Simulation summary

Ba2HgS3 in Pnma, No. 62, P-for-S substitution (PS) (site 3 of 3), 8.33% P substitution / DFT (LDA) (remark: doubtful) / computed largest spacing between adjacent energy levels near the Fermi level: 0.654 eV
AsP in P3m1, No. 156, two-dimensional (2D) nanosheet, 2L / r2SCAN+D3(BJ) / mean distance to the closest neighbouring atom: 2.367 Å / distance between the outermost atomic planes: 5.938 Å / mean spacing of neighbouring layers: 4.638 Å